First-principles data

Task: estimate the PBEsol (partly with r²SCAN force constants) + T-matrix and Boltzmann transport result for the H interstitial in beta-Si3N4 (charge -1, no free-carrier scattering, 1e20 defects/cm³, averaged over directions) (remark: the same calculation in r2SCAN missed its lab check on dopants that give free carriers; the defect's scattering is probably a little low; this method makes the pure crystal's conductivity far too high).
Answer: lattice thermal conductivity at 300 K (with only the defect's force-constant change, as if it had no mass) 113 W/(m K)

Q: What does r²SCAN+rVV10 give for the band of the antisymmetric C-H stretch of CH2 bonded to C and S (mixed with the antisymmetric C-H stretch of CH3 bonded to C; one mode per cell) at the reacting site after the step OH* + EtSH → SEt* + H2O on HfO2(-111) (monoclinic, hydroxylated, terminal OH 2.3/nm², bridging OH 2.3/nm²) (1.3 nm² cell) (remark: not checked against measurements; the product may have lower forms)?
A: The infrared intensity (per cell, field normal to the surface) is 3.9 km/mol.

Q: What does ωB97X-D3(BJ) give for the transition state of the gas-phase protolysis MoOCl4 + CH3CH(CH3)OH → MoO(CH3CH(CH3)O)Cl3 + HCl (singlet path)?
A: The magnitude of the imaginary frequency is 859 cm-1 and the total Hirshfeld charge on the first reactant's atoms is -0.10 e.

Q: What does ωB97M-V//ωB97X-D3(BJ) give for NbCl5 + HI → NbCl4I + HCl (gas-phase protonolysis) (remark: this method missed its lab check on activation energies)?
A: The activation enthalpy at 298 K (from separated reactants, singlet path) is 31.5 kJ/mol.

Task: estimate the r²SCAN result for an In atom (bonded to 6 O; 3.88 Å from the defect) at interstitial H (charge +1; as a hydroxyl; nearest metals Zn at 2.3 Å, In at 2.5 Å, Zn at 2.6 Å, Ga at 2.6 Å and Zn at 2.8 Å) in amorphous InGaZnO4 (remark: such values missed their lab check, which had only other elements; a learned potential made the glass).
Answer: quadrupole coupling C_Q of ¹¹⁵In -181 MHz and field-gradient asymmetry η 0.62

Q: What does LAK ΔSCF on r²SCAN geometries give for a hydroxyl's O at interstitial H (charge -1; with two electrons trapped on metals) in amorphous In-Ga-Zn oxide (In:Ga:Zn = 3:1:1) (remark: a learned potential made the glass; without the cell's charged background, about 0.2 eV higher per unit of positive charge; most sites may ionize in a larger cell; most sites include a lasting rearrangement of the glass; most sites are probably less stable than at charge +1)?
A: The core-level O 1s binding-energy shift (relative to its element's mean in the defect-free film, mean over 15 sites) is 1.32 eV, the core-level O 1s binding-energy shift (relative to its element's mean in the defect-free film, lowest of 15 sites) is 0.58 eV, the core-level O 1s binding-energy shift (relative to its element's mean in the defect-free film, highest of 15 sites) is 1.85 eV, the core-level O 1s binding-energy shift (relative to its element's mean in the defect-free film, mean over the 5 sites where it's bonded to 2 In) is 1.19 eV and the core-level O 1s binding-energy shift (relative to its element's mean in the defect-free film, mean over the 3 sites where it's bonded to 2 In and 1 Zn) is 1.04 eV.

Q: What does optB88-vdW//rev-vdW-DF2 give for the reaction Ti(N(CH3)2)3(Cp)* → Ti(cyclo[CCHCHCHCH])(N(CH3)2)3* + H* on Al-terminated Al3Ti(110) (remark: this method puts whole depositions too far uphill)?
A: The reaction energy (each species adsorbed separately) is 0.03 eV.

Q: What does LDA give for Y,Nb co-doped antipolar orthorhombic Pbca HfO2 with 3.12% Y and 3.12% Nb on the cation sites (stress-free, one quasi-random Hf30YNbO64 cell) (remark: not checked against measurements)?
A: The shortest edge of the pseudocubic cell is 4.954 Å, the middle edge of the pseudocubic cell is 5.007 Å and the longest edge of the pseudocubic cell is 5.180 Å.

Q: What does PBE0-D3(BJ)/SMD//B3LYP-D4 give for the aq. reaction producing ZrF3(OOH) + Zr(OH)3(NH2) from H2O2 + Zr(OH)3(NHZrF3) (undissociated molecules at 1 mol/L in pure water, no explicit solvent) (remark: checked against only a few measurements)?
A: The Gibbs energy of reaction at 25 °C is -61.2 kJ/mol.

Task: estimate the transition-state theory with Eckart tunneling on ωB97M-V//ωB97X-D3(BJ) result for the gas-phase reaction CoCp(CO)2 + C6H5OH → Co(OC6H5)(CO)2 + CpH (second reactant: a molecular model of a phenolic hydroxyl; surface modeled: an oxidised carbon mask, or a resist) (remark: not checked against measurements; needs a change of spin, so may be far slower).
Answer: log10 of the reaction probability per collision (100 °C, triplet path, high-pressure limit) -16.9, log10 of the reaction probability per collision (200 °C, triplet path, high-pressure limit) -14.4, log10 of the reaction probability per collision (300 °C, triplet path, high-pressure limit) -12.8 and log10 of the reaction probability per collision (400 °C, triplet path, high-pressure limit) -11.7

Task: estimate the r²SCAN on HSE06 geometries result for a complex of the H interstitial and an O-site vacancy in hafnon (HfSiO4) (charge 0, spin 1/2, about Cs symmetry, nucleus: Si with 1 H at 1.47 Å and 3 O at 1.62 Å, 3.18 Å from the atom with the most spin) (remark: this charge is never the stable one; the isotropic part lacks core polarization).
Answer: isotropic ²⁹Si hyperfine coupling a -331 MHz and axial ²⁹Si hyperfine coupling b (A∥ = a + 2b) -10.5 MHz

Task: estimate the r²SCAN-D4/SMD//B3LYP-D4 result for water attack on the SiN_x model cluster Si(NH2)2F-NHSiH3 in the aqueous phase with rupture of the Si–N bond (4 further explicit waters, in pure water, associative path) (remark: this method missed its lab check).
Answer: Gibbs energy of the reactant complex relative to the separated reactants (25 °C) 12.2 kJ/mol, Gibbs energy of the first transition state relative to the separated reactants (Si-O forms, 25 °C) 34.8 kJ/mol, Gibbs energy of the first intermediate relative to the separated reactants (adduct, 25 °C) 23.1 kJ/mol, Gibbs energy of the second intermediate relative to the separated reactants (adduct, 25 °C) 39.0 kJ/mol, Gibbs energy of the third intermediate relative to the separated reactants (adduct, 25 °C) -29.6 kJ/mol and Gibbs energy of the fourth transition state relative to the separated reactants (H transfer, 25 °C) 15.3 kJ/mol

Task: estimate the CCSD(T)//ωB97X-D3(BJ) result for the gas-phase DEA channel GaH3(OH2) + e⁻ → GaH2(OH2)⁻ (as loosely bound fragments) + H (remark: not checked against measurements).
Answer: thermochemical threshold energy at 0 K 2.21 eV

Q: What does ωB97M-V//ωB97X-D3(BJ) give for gaseous SiPhF3 (name: trifluoro(phenyl)silane) (remark: the ion is at best metastable)?
A: The C 2p share of the extra electron's orbital in the relaxed anion is 86 %, the Si 3p share of the extra electron's orbital in the relaxed anion is 7 %, the share of the extra electron's orbital in the relaxed anion that lies outside the free atoms' occupied shells is 5 % and the root-mean-square radius of the extra electron's orbital in the relaxed anion is 2.2 Å.

Task: estimate the r²SCAN+rVV10//rev-vdW-DF2 result for CH3C(C)(CH3)NH2* → CH3C(CH3)NH2* + C* on Rh(111) (remark: the same calculation in rev-vdW-DF2 missed its lab check; the barrier may be too low, as DFT didn't follow the whole path; the slab's lower magnetic state isn't used).
Answer: activation barrier from the adsorbed reactant 1.19 eV

Q: What does RPBE ΔSCF on r²SCAN+rVV10 geometries give for an F atom (in F5Mo; bonded to Mo, and to Ru of the surface; F-Mo 1.98 Å, F-surface Ru 2.17 Å; one of 2 alike) of the adsorbed product of the step MoF6 → MoF5* + F* on bare Ru(0001) surface (coverage 0.99 per nm²) (remark: its lab check passed, but had no case like this; the product may have lower forms)?
A: The core-level F 1s binding energy (from the Fermi level, calibrated to one measured line) is 684.06 eV.

Task: estimate the r²SCAN+rVV10 result for SiF4 on OH/H-terminated Si(100)-(2×1), one of each per dimer, with the OH groups all on one side of the dimer row (coverage 0.85 per nm², intact).
Answer: shortest hydrogen bond (O-H···F, from the surface's H to the acceptor) 2.08 Å and largest change in Si-F bond length on adsorption 0.010 Å

Task: estimate the PBE0-D3(BJ) result for the gas-phase reaction Ag(OH) → Ag + OH.
Answer: Ag-O distance to the leaving ligand in the reactant 2.013 Å, total Wiberg-Mayer bond order to the leaving ligand 0.71, relaxed force constant of the bond that breaks 216 N/m, Bader charge on the leaving ligand in the reactant -0.56 e and electronic dissociation energy to unrelaxed fragments 222 kJ/mol

Task: estimate the LC-ωPBE-D3(BJ)/SMD//B3LYP-D4 result for the attack of HCl(aq) that breaks the Si–N bond of SiF3-NHSiH3 (a cluster representing silicon nitride) (3 further explicit waters, etchant at 1 mol/L, its parts already together, associative path) (remark: this method missed its lab check; ωB97M-V's Si-N barriers are far below those from measured etch rates).
Answer: Gibbs energy barrier at 25 °C (largest rise from the reactants or any minimum reached first, even off the path) 74.1 kJ/mol and log10 of the Eyring rate per bond in s⁻¹ (25 °C, 1 mol/L of preassociated etchant) -0.2

Q: What does PBEsol on r²SCAN+rVV10 geometries give for a free-standing (111) film of 6 cation layers cut from polar orthorhombic (Pca21) ZrO2 (polar axis c, bare) (remark: not checked against measurements; includes the effect of the field from its faces' net charge)?
A: The excess energy per surface area (mean of both faces, relative to the crystal) is 1.319 J/m² and the energy relative to the bulk monoclinic (P21/c) phase is 366.3 meV per cation.

Task: estimate the rev-vdW-DF2 result for NiSi(111) (Ni/Si-terminated) with an acac adlayer (1.16 nm² cell, acac: acetylacetonate) (remark: the surface itself rearranges; a forced packing, past saturation).
Answer: work function (5.2 per nm²) 4.36 eV and mean Bader charge per adsorbate (5.2 per nm²) -1.46 e

Task: estimate the r²SCAN result for a Pd atom occupying a Si lattice site in zinc-blende SiGe (an ordered alloy, net spin 1 μB at charge -1 and 0 μB at charge -2) (remark: the spin is unsure; one charge would lose its carrier to a band; such values missed their lab check).
Answer: relaxation energy (charge -1, from the geometry of charge -2) 0.08 eV, Huang Rhys factor (charge -1, from the geometry of charge -2) 7.1, effective phonon energy (charge -1, along the -1/-2 configuration coordinate) 11 meV, relaxation energy (charge -2, from the geometry of charge -1) 0.09 eV, Huang Rhys factor (charge -2, from the geometry of charge -1) 10 and effective phonon energy (charge -2, along the -1/-2 configuration coordinate) 9 meV

Task: estimate the r²SCAN+rVV10 result for initially clean diamond(100)-(2×1) with symmetric dimers after adsorption of 23.7 O atoms per nm² (1.01 nm² cell) (remark: a rebuilt layer, which a real surface needn't reach; r2SCAN+rVV10's magnetism here may be an artefact).
Answer: mean Bader charge (added O bonded to 2 C) -1.10 e and mean O-C bond length (added O bonded to 2 C) 1.386 Å

Q: What does RPBE//rev-vdW-DF2 give for the (102) IrSi surface in Pnma (outer planes as cut: Ir/Ir/Si/Ir at depths of 0.0/0.5/1.1/1.4 Å, axes: 5.6 × 3.3 × 6.3 Å) (remark: not checked against measurements)?
A: The surface energy (at mid-range chemical potentials) is 2.07 J/m2.

Task: estimate the HSE06 on r²SCAN geometries result for an O atom (bonded to 1 In and 3 Zn; 2.98 Å from the defect) at an O vacancy holding two H (charge +2; as one H on metal and a hydroxyl; the missing O was bonded to 3 In and 1 Zn; nearest metals Zn at 1.9 Å, In at 2.2 Å, In at 2.2 Å, In at 2.7 Å and Zn at 3.3 Å) in amorphous InZnO_x (In/Zn = 1/1) (remark: such values missed their lab check; a learned potential made the glass; the structure isn't a minimum in HSE06).
Answer: quadrupole coupling C_Q of ¹⁷O -1.58 MHz

Task: estimate the r²SCAN+rVV10 result for Cr single atom + V_Se(top) in free-standing 1T-HfSe2 monolayer (remark: not checked against measurements; may not be converged; assumes that the spin changes freely).
Answer: barrier to pass through the sheet from where it lands (from above) 1.37 eV and barrier to pass through the sheet from where it lands (from below) 0.72 eV

Task: estimate the rev-vdW-DF2 result for Al in place of one Ru atom 4.2 Å below the Al/Ru-terminated RuAl(110) surface.
Answer: height of Al above the clean surface's top atoms -4.14 Å, displacement of Al from the lattice site 0.08 Å, distance from Al to the nearest Al 2.69 Å, distance from Al to the nearest Ru 2.81 Å, Bader charge of Al 0.76 e and largest displacement of a host atom 0.18 Å

Task: estimate the r²SCAN on r²SCAN+rVV10 geometries result for the reaction Si-H + H2 → Si-H + H2 of one molecule with one Si-H bond in hydrogenated amorphous silicon carbide (SiC:H) with 42% H (modelled as Si40C44H60) (at one 1.47 Å bond picked for a low transition state, with the attacked Si bonded to 1 H and 3 C, and the leaving H to 1 Si) (remark: the same calculation in r2SCAN+rVV10 missed its lab check on reaction energies; the glass is a bond-switching model; an exchange, so it measures only a rearrangement of the glass).
Answer: reaction energy (from the free gas and the empty glass, with the by-product removed to the gas, negative if favourable) 0.00 eV

Q: What does ωB97M-V//ωB97X-D3(BJ) give for the electron-attachment-induced cleavage of vapor-phase MoF2Cl4 into neutral MoF2Cl3 and the atomic chlorine anion (remark: not checked against measurements; far from the other functionals)?
A: The thermochemical threshold energy at 0 K is -2.43 eV.

Q: What does ωB97M-V/SMD//B3LYP-D4 with 12 explicit outer waters give for the displacement of one H2O from [Fe(H2O)6]²⁺(aq) by C2H3O2⁻(aq) to form [Fe(C2H3O2)(H2O)5]⁺(aq) (ligand, in any protonation state: acetate) (remark: this method missed its lab check; the method's mean absolute error on like measurements is 1.8 log units)?
A: The log10 of the binding constant at 25 °C is 2.7 and the standard Gibbs energy of reaction at 25 °C is -15.1 kJ/mol.

Task: estimate the r²SCAN + T-matrix and Boltzmann transport result for a Ge atom occupying a C lattice site in 3C-SiC in F-43m (neutral, 1e20 defects/cm³) (remark: this method missed its lab check).
Answer: mean phonon-defect scattering rate from the mass change alone (2 THz) 0.35 ns⁻¹, mean phonon-defect scattering rate from the mass change alone (3 THz) 2.3 ns⁻¹, mean phonon-defect scattering rate from the mass change alone (4 THz) 11 ns⁻¹, mean phonon-defect scattering rate from the mass change alone (6 THz) 190 ns⁻¹, mean phonon-defect scattering rate from the mass change alone (8 THz) 120 ns⁻¹ and mean phonon-defect scattering rate from the mass change alone (12 THz) 59 ns⁻¹

Task: estimate the r²SCAN+rVV10//rev-vdW-DF2 result for Co(acac) adsorbed on Si-terminated CoSi2(111) (acac: acetylacetonate) (remark: the same calculation in rev-vdW-DF2 missed its lab check).
Answer: formation energy (against Co(s), CH4(g), H2O(g) and H2(g)) 4.84 eV